VTaGe (Pnma), (010) facet, film 3.4 angstroms in thickness | PBEsol | surface energy γ 2.62 J/m²
YGeS (P4/nmm), (101) surface, 6.9 Å film | LDA (remark: doubtful: it includes the strain energy of another functional's geometry) | surface energy γ 1.01 J/m²
BiLuO4 (P2/c), (001) facet, film 10.8 angstroms in thickness | PBEsol | surface energy γ 1.18 J/m²
NiIrY2 (P21/m), (100) facet, film 5.2 angstroms in thickness | HSE12+SOC (remark: doubtful: it includes the strain energy of another functional's geometry) | surface energy γ 0.94 J/m²
AlAu (P4/nmm), (001) facet, film 15.8 angstroms in thickness | WC | surface energy γ 1.02 J/m²
Ga4HgP4Se (R3m), (11-20) facet, film 7.8 angstroms in thickness | PBEsol | surface energy γ 0.65 J/m²
PtNaCsAs2 (Cmcm), (100) facet, film 6.8 angstroms in thickness | r2SCAN+D3(BJ) (remark: doubtful: it includes the strain energy of another functional's geometry) | surface energy γ 0.26 J/m²
InPt2Gd (P63/mmc), (10-10) facet, film 11.8 angstroms in thickness | HSE06 (remark: doubtful: it includes the strain energy of another functional's geometry) | surface energy γ 1.60 J/m²